Task: estimate the DFT (r2SCAN) result for chlorine impurity at the CSL Σ3 (111)[1-10] symmetric tilt boundary in face-centred cubic iridium (one solute atom per 0.77 nm²) (remark: this method missed its lab check).
Answer: segregation energy from a substitutional site in bulk Ir (negative if bound) (most stable site) -0.19 eV